Compound & Case & Method & Remark & ¹⁷O NMR quadrupolar coupling parameter C_Q [MHz] \\
\hline
low-density a-InGaZnO$_4$ model with ρ = 4.75 g·cm⁻³ & O atom (bonded to 1 In, 1 Ga and 1 Zn; to 2 In, 1 Ga and 1 Zn without the defect; 2.35 Å from the defect) at an O vacancy holding one H (charge +1; as H on metal; the missing O was bonded to 1 In, 1 Ga and 2 Zn; nearest metals Zn at 1.7 Å, Zn at 1.9 Å, Ga at 2.2 Å, In at 2.5 Å and Zn at 3.1 Å) & LAK on r²SCAN geometries & such values missed their lab check; a learned potential made the glass & 4.49 \\